First-principles data

Formula	Symmetry	System	Theory	Density of states within about 0.2 eV of the Fermi level [states/eV per atom]
tetragonal vanadium cobalt germanide (VCoGe2)	P4/nmm	(001) in-plane biaxial strain of +0.5%	HISS	0.237